Calculated properties

* RbCmPo2 in R-3m, rhombohedral: r2SCAN+rVV10 mean atomic volume 40.5 Å3/atom
* MnIrZn2 in P4/mmm: r2SCAN mean atomic volume 13.8 Å3/atom